Within r2SCAN+rVV10 on rescaled r2SCAN geometries, the V_Al–H complex in titanium aluminum nitride (TiAlN2) (I4_1/amd) (1 N adjacent to H, one Ti atom relocated from its regular position to one of the Al sites) (remark: not checked against measurements; the lone vacancy reconstructs, with one Ti atom moved from its own site to a site of Al) is found to have a binding energy of interstitial hydrogen to the vacancy excluding ZPE (positive for attraction) of 2.17 eV and a trapping energy of interstitial hydrogen at the vacancy (positive if trapping is favourable, including r2SCAN zero-point energy) of 2.15 eV.
H trapped at a vacancy of Si in Mo3Si (Pm-3n) (H next to 3 Mo) was studied in PBEsol on rescaled r2SCAN geometries (remark: not checked against measurements), where its binding energy of interstitial hydrogen to the vacancy excluding ZPE (positive for attraction) equals 1.38 eV and its trapping energy of interstitial hydrogen at the vacancy (positive if trapping is favourable, including r2SCAN zero-point energy) equals 1.49 eV.
Within PBEsol on rescaled r2SCAN geometries, H trapped at a vacancy of Ti in TiC (Fm-3m) (H next to 5 Ti, host C displaced off the lattice sites) (remark: not checked against measurements; the lone vacancy reconstructs, with host C displaced off the lattice sites) is found to have a binding energy of interstitial hydrogen to the vacancy excluding ZPE (positive for attraction) of 1.69 eV and a trapping energy of interstitial hydrogen at the vacancy (positive if trapping is favourable, including r2SCAN zero-point energy) of 1.83 eV.
The V_Al–H complex in AuAl2 intermetallic (Fm-3m) (H adjacent to 1 Au and 1 Al) was studied in r²SCAN (remark: not checked against measurements), where its binding energy of interstitial hydrogen to the vacancy excluding ZPE (positive for attraction) equals 0.72 eV and its E_bind(H_i–vacancy) incl. ZPE (attraction positive) equals 0.74 eV.